When CdSnP2 chalcopyrite is calculated with Boltzmann equation in r2SCAN+rVV10, the share of the lattice thermal conductivity that is tunnelling between modes at 300 K by the Boltzmann equation in r2SCAN is 0.60 %, the ratio of the best direction's lattice thermal conductivity to the worst's at 300 K by the Boltzmann equation in r2SCAN is 1.02, the lattice thermal conductivity in its worst direction at 300 K by the Boltzmann equation in r2SCAN is 16.71 W/(m K), the mean width of the phonons, as a share of their frequency, at 300 K by the Boltzmann equation in r2SCAN is 0.48 % and the mean lattice thermal conductivity at 300 K by the Boltzmann equation in r2SCAN is 16.80 W/(m K). Measurements on it find a thermal conductivity of 14 W/(m K) (chalcopyrite, 300 K).

We ran r²SCAN on K2VS2F (No. 164) and found that its bulk modulus is 50 GPa.

We ran a photodiode's simulation (drift-diffusion, with HSE06's gap and carriers and r2SCAN+rVV10's spectrum) on Ba5Sb4 (No. 64) and found that its photodiode bandwidth is 1.29 GHz, its bandwidth-efficiency product is 1.29 GHz and its quantum efficiency at 850 nm is 100 %.

We ran r2SCAN+rVV10 on TaMo2O6 (P42/mnm) and found that its bulk modulus is 235 GPa.